Calculated properties

1. pyrrole adsorbed on bare W(110), associative (non-dissociative) adsorption at 0.88 nm⁻²: vdW-DF2 shortest C_ads–W_surf bond distance 2.24 Å